Computed values

monoclinic Bi₆HfO₈(PO₄)₂ (C2, No. 5), point defect Oᵢ, defect formation energy minimized over growth conditions by r2SCAN with HSE06 band edges → defect formation energy of the +2 charge state for EF at the valence band edge 0.83 eV, defect formation energy of the +1 charge state for EF at the valence band edge 1.92 eV, defect formation energy of the 0 charge state for EF at the valence band edge 3.11 eV, defect formation energy of the -1 charge state for EF at the valence band edge 4.32 eV, defect formation energy of the -2 charge state for EF at the valence band edge 5.94 eV
garnet-type Ca₃Zn₃Te₂O₁₂, point defect V_O by r2SCAN with HSE06 band edges (remark: further charges may be stable) → 0–0 transition energy for electron capture starting from charge state +2 2.20 eV, structural relaxation energy after a defect of charge +2 captures an electron 1.29 eV, average phonon energy ⟨ħω⟩ for electron trapping at a defect of charge +2 46 meV, lower-bound Huang-Rhys factor for capture of an electron by the defect with charge +2 28.1, classical nonradiative multiphonon (NMP) barrier for electron capture in charge state +2 0.16 eV, peak emission energy Eem for electron capture at charge +2 (if radiative) 0.91 eV
hexagonal La2O3 (P-3m1), Si on La's site next to Zr on La's site by r2SCAN (remark: the host may rearrange around Si_La–Zr_La(+3)) → ε(+3/+2) − Ev -0.19 eV
monoclinic lanthanum oxyorthosilicate (P2₁/c, No. 14), point defect N_O, 4e Wyckoff site, (x, y, z) = (0.29, 0.07, 0.37) by r2SCAN with HSE06 band edges → 0–0 transition energy for electron capture starting from charge state 0 4.20 eV, structural relaxation energy after a defect of charge 0 captures an electron 1.22 eV, average phonon energy ⟨ħω⟩ for electron trapping at a defect of charge 0 57 meV, lower-bound Huang-Rhys factor for capture of an electron by the defect with charge 0 21.4, classical nonradiative multiphonon (NMP) barrier for electron capture in charge state 0 1.81 eV, peak emission energy Eem for electron capture at charge 0 (if radiative) 2.97 eV
NaNd2OsO6 (P21/c), (010) surface, ending in O over O and Nd by r2SCAN → displacement of surface oxygen atoms away from the middle of the slab -0.25 angstrom
orthorhombic RhGa₃ (Cmcm, No. 63), (001)-oriented surface, top layer Ga, then RhGa by r2SCAN → work function φ 4.1 eV
Cu3PSe4 (Pmn21), interstitial H by r2SCAN with HSE06 band edges → full width at half maximum of the emission band at room temperature for hole capture at charge 0 0.16 eV
orthorhombic Zn₂SnGeN₄ (Pmn2₁, No. 31), (120)-oriented surface, top layer ZnN, then Sn, N and ZnN, from the bulk band edges by HSE06 → CBM depth below vacuum 3.7 eV
trigonal AlSiO₃ (P3̄1m, No. 162), point defect Cl_O by HSE06 → ε(+1/0) − Ev 4.52 eV, Ec − ε(+1/0) 2.30 eV, ε(0/-1) − Ev 4.96 eV, Ec − ε(0/-1) 1.85 eV
Bi₂S₂.₆₈₈Se₀.₃₁₂ (Pnma, No. 62), random substitutional alloy by r2SCAN+rVV10 → formation energy per atom -0.4 eV atom⁻¹
hexagonal scandium selenite (P6₃/m, No. 176), point defect Hf_Sc by HSE06 → ε(+1/-1) − Ev 4.17 eV, Ec − ε(+1/-1) 1.54 eV
Nb5Si3 (P63/mcm), (10-11) surface, ending in half a plane of Nb over Si by r2SCAN → tensile surface stress τ averaged over in-plane directions 0.0 N/m
monoclinic IGZO (P2/m, No. 10), Zn_Ga–Hf_In, long-range-ordered alloy by HSE06 → ε(+1/0) − Ev 0.37 eV, Ec − ε(+1/0) 2.61 eV
orthorhombic InGaS₃ (Cmc2₁, No. 36), point defect S_Ga by r2SCAN+rVV10 with HSE06 band edges → zero-phonon transition energy for hole capture by the q = -1 defect 1.45 eV, dFC (hole capture, initial charge state -1) 0.45 eV, ⟨ħω⟩ (h⁺ capture, initial q = -1) 22 meV, lower limit of the Huang-Rhys parameter for hole capture at q = -1 20.2, classical barrier ΔEb for non-radiative hole capture in the -1 charge state 0.55 eV, luminescence peak if a centre of charge -1 captures a hole radiatively 1.00 eV
monoclinic PrHo₃S₆ (P2₁/m, No. 11), point defect Hᵢ, defect formation energy minimized over growth conditions by r2SCAN with HSE06 band edges → defect formation energy at mid-gap 1.07 eV
tetragonal Zr₂TiAg (P4/mmm, No. 123), (101)-oriented surface, top layer a half-occupied layer of Ti, then Zr by r2SCAN → surface energy σ 1.8 J m⁻²